When tetragonal ErTiSi (P4/nmm, tetragonal) (ε_biax = +2.4% in the (110) plane) is calculated with PBEsol+DMFT, the highest long-lived on-site d-electron moment in the paramagnetic (PM) phase is 0.290 Bohr magnetons, the largest instantaneous d-electron local moment is 1.655 Bohr magnetons and the mass enhancement factor is 1.199.